Calculated properties

hcp Pd (P6_3/mmc)
functional: PBE
DOS within ~0.2 eV of EF: 2.421 states/eV per atom

Ti3Ta3Ru4Cu2 (P-3m1), (10-10) surface, 11.4 Å film
functional: PBE
DOS within ~0.2 eV of EF: 0.720 states/eV per atom